DFT results

MgCd2S3 in Pmn21, (100) surface, 4.1 Å film by HSE06@PBE => computed lowest direct bandgap 3.500 eV
Al3CuNi in P3m1 by EAM (force field) => polycrystalline shear modulus in the Voigt-Reuss-Hill approximation 10.74 GPa, E_VRH 30.95 GPa, elastic modulus C11 104.8 GPa, elastic modulus C12 98.54 GPa, elastic modulus C13 64.27 GPa, elastic modulus C33 125.5 GPa
IrSn2(111) slab in Fm-3m, 3.7 Å thick layer by GGA-PBEsol => surface energy per unit area 0.89 J/m^2
SbScSe2Te in R3m by LDA (remark: doubtful: it includes the strain energy of another functional's geometry) => formation energy per atom -0.83 eV atom⁻¹
Mo4S6SeTe in Pm by PBE+D3(BJ) => cell length a 5.542 angstrom, b lattice parameter 3.205 angstrom, c 12.40 angstrom
GaN4Sc3 in R-3m, S replacing N (S_N) (next to 3 Ga and 3 Sc), 25% S doping by GGA-PBE => computed E_gap (HOMO-LUMO) 0.000 eV
CuAl4 in Immm, (010) surface, 7.7 Å film by GGA-PBE (remark: doubtful: it includes the strain energy of another functional's geometry) => surface energy per unit area 0.99 J/m^2
Bi2S3Sb2Te3 in Cm, free-standing 2D crystal, 1 monolayer by PBE+D3(BJ) => mean nearest-neighbour distance 2.818 angstrom, geometric thickness (center to center of the outermost atoms) 7.272 angstrom, cell length a 4.124 angstrom, b lattice parameter 7.133 angstrom
Al6AsN3P2 in P31m by PET-OMAD-S (machine-learned potential) => formation energy per atom -0.64 eV atom⁻¹
InTe in P6_3/mmc, Pb replacing In (Pb_In), doped at 1 in 16, biaxially strained by -1.2% in the (0001) plane by PET-OMat-S+D3(BJ) (machine-learned potential) => ΔE_sub 0.88 eV
Cd3STe3Zn in R3m by GGA-PBEsol => computed energy band gap 0.60 eV
Cd6SeTe5 in P31m by PET-OMat-S+D3(BJ) (machine-learned potential) (remark: without LO-TO splitting) => highest optical phonon frequency at Γ 178 cm^-1
AlGaN4Sc2 in P4/mmm by MACE-MPA-0 (machine-learned potential) => formation energy per atom -1.18 eV atom⁻¹
O4TiZr(001) slab in P2_1, 10.3 Å thick layer by GGA-PBE => E_vac − E_CBM 1.65 eV
1T-PtSe2 in P-3m1, Cr replacing Pt (Cr_Pt), 1/9 substitution by rev-vdW-DF2 => ΔE_sub -0.10 eV
Al2As2GaP(11-20) slab in P3m1, 5.9 Å thick layer by HSE06@PBE => E_vac − E_CBM 4.71 eV
cubic AsB in F-43m, S replacing As (S_As), 1/16 substitution by PBE+D3(BJ) (remark: doubtful: it includes the strain energy of another functional's geometry) => ΔE_sub 1.14 eV
Ba2ZrTiO6 in P4mm, neutral O interstitial, 30-atom cell, from the pure elements by LAK (remark: doubtful: it includes the strain energy of another functional's geometry) => E_form 1.75 eV
Y3ScGaInN6 in Cm by GGA-PBEsol => mean bond length at the Sc site for 6-fold coordination 2.287 angstrom, mean bond length at the Ga site for 6-fold coordination 2.246 angstrom
Sn3SiGeC3 in P3m1, sheet, 2 layers by vdW-DF2 => N(E_F) 0.188 states/eV per atom
Al3GaN4 in P-43m, Zn replacing Al (Zn_Al), 1/12 substitution by GGA-PBEsol => cell length a 4.419 angstrom, avg. dopant–NN distance (4 neighbors) 2.002 angstrom, volume change per atom 0.823 %
Mg3O8Zn5 in P3m1, neutral vacant Mg site (Va_Mg) (site 3 of 3), relative to the pure elements, supercell of 48 atoms by r²SCAN (remark: doubtful: it includes the strain energy of another functional's geometry) => E_form 9.05 eV
SnSb2S2Te2, neutral Sb vacancy (next to 3 S and 3 Te) in a sheet, under -0.5% of biaxial strain in its plane, 28-atom cell by GGA-PBEsol (remark: doubtful: the moment doesn't fit the electron count, so bands are partly filled on this k-mesh) => net magnetic moment of the simulation cell (spin only) 0.520 μ_B, maximum local spin moment 0.028 μ_B
As2CdO6 in P-31m, neutral vacant As site (Va_As), calculated in a cell of 27 atoms by GGA-PBEsol => average nearest-neighbor outward relaxation at the defect site 0.093 angstrom, maximum atomic displacement in the host lattice 0.099 angstrom